{"compound": "Ti₆Al₂N", "space_group": "Fm3̄m, cubic", "system": "vanadium-for-Ti substitution, substituted fraction x = 1/24", "method": "DFT (PBEsol)", "density of states within about 0.4 eV of the Fermi energy [states/eV per atom]": 1.036}
{"compound": "IrRhCoAl3", "space_group": "P4mm", "system": "(110) surface, 8.3 Å film", "method": "DFT-LDA", "magnetization M [Bohr magnetons per atom]": 0.02}
{"compound": "Sc₂BiTe(112̄0) slab", "space_group": "R3̄m, rhombohedral", "system": "thickness t = 4.2 Å", "method": "DFT (PBEsol)", "specific surface energy [J m⁻²]": 0.79}
{"compound": "V5Cr", "space_group": "Cmmm", "system": "(100) surface, 8.3 Å film", "method": "DFT (PBEsol)", "specific surface energy [J m⁻²]": 2.80}
{"compound": "Bi₂Sb₂STe₅", "space_group": "Cm, monoclinic", "system": "I-for-Te substitution (ITe) (site 5 of 5), substituted fraction x = 1/15", "method": "DFT-LDA", "remark": "doubtful: it includes the strain energy of another functional's geometry", "substitution energy E_sub [eV]": -0.48}
{"compound": "In₅GaP₃As₃", "space_group": "Cm, monoclinic", "system": "neutral F at an interstitial site (Fᵢ), 36 atoms/cell", "method": "DFT (r2SCAN)", "maximum host-atom displacement [Å]": 0.172}
{"compound": "LaAuAl₆", "space_group": "P4/mmm, tetragonal", "method": "r2SCAN-L", "density of states within about 0.4 eV of the Fermi energy [states/eV per atom]": 0.307}
{"compound": "InAl₄P₂As₃(100) slab", "space_group": "Imm2, orthorhombic", "system": "thickness t = 6.0 Å", "method": "optB86b-vdW", "remark": "doubtful: it includes the strain energy of another functional's geometry", "specific surface energy [J m⁻²]": 0.96}
{"compound": "Pt₂NiCuAl₂", "space_group": "R3m, rhombohedral", "system": "neutral vacant Al site (VAl) (site 1 of 2), 24-atom supercell, referenced to the pure elements", "method": "DFT (r2SCAN)", "E_form [eV]": 2.92}
{"compound": "Be2Hf", "space_group": "P6/mmm", "system": "(11-20) surface, 11.3 Å film", "method": "MS0", "density of states within about 0.2 eV of the Fermi energy [states/eV per atom]": 0.862}
{"compound": "MgScNiCu", "space_group": "F-43m", "system": "(110) surface, 6.6 Å film", "method": "HSEsol", "density of states within about 0.2 eV of the Fermi energy [states/eV per atom]": 0.610}
{"compound": "TiSn₃S₄Se₄", "space_group": "Pm, monoclinic", "method": "r2SCAN+D3(BJ)", "cell parameter a [Å]": 6.413, "length of lattice vector b [Å]": 3.677, "c lattice constant [Å]": 12.09}